First-principles data

HgCd2Zn3Te6 (space group P3m1) was studied in HISS+SOC, where its elastic Debye temperature θD equals 192.1 K.
ordered Ti0.75Zr0.25Ru (space group Pmmm) was studied in PBEsol, where its elastic Debye temperature θD equals 463.4 K.